formula  symmetry  case  functional  remark  segregation energy from the bulk (charge state -1) to the dislocation core (charge state -2), Fermi level at mid-gap, sign chosen so that positive means attraction [eV]  defect–dislocation binding energy for q = -1, positive for attraction [eV]  defect–dislocation binding energy for q = -2, positive for attraction [eV]
GaAs  F-43m  As-site Ga in the core of the 90° As-core Shockley partial, Burgers vector 1/6⟨112⟩, line along ⟨110⟩, glide plane (111), core structure: glide set, with the double-period reconstruction, one defect per 16.0 Å of line  r²SCAN  this method missed its lab check in Si; includes the potential of a charged line, which depends on the cell  1.83  1.68  1.87